According to r²SCAN, the (0001) surface of Ba3RuN3 in P63/m (8.2 Å film) has a work function of 2.44 eV. According to v2-sregTM, In₅GaS₈ (indium gallium sulfide) in I4̄, No. 82 has a DOS near E_F (about ±0.4 eV) of 0.252 states/eV per atom. At the HSE level, intermetallic CoAgCu₄ in P4mm, No. 99 shows a calculated band-gap energy of 0.00 eV. According to HSE, Nb₆Mo₅Ge (niobium molybdenum germanide) in C2/m, No. 12 has a DOS near E_F (about ±0.4 eV) of 0.476 states/eV per atom.